When the reaction N-H* + Hf(OiPr)4 → N-Hf(OiPr)3* + iPrOH (Hf(OiPr)4 = tetraisopropoxohafnium) at a full inhibitor layer of acetylacetone (enol) (bound by Hacac + NH2* → C5H7O2* + NH3; 3.4 per nm²), less one molecule per cell, on a-Si₃N₄ with 4.3 NH₂/nm² and 4.3 NH/nm² (1.16 nm² cell, gas at 10 Pa) is calculated with transition-state theory on optB88-vdW//r²SCAN+rVV10 (remark: not checked against measurements; from a constrained structure, not a true saddle; its edge-sharing tetrahedra may be unusually reactive; one patch of a glass that a learned potential made; the slab has a lower form; with estimated vibrations), the log10 of the reaction probability per collision (250 °C) is -21.6.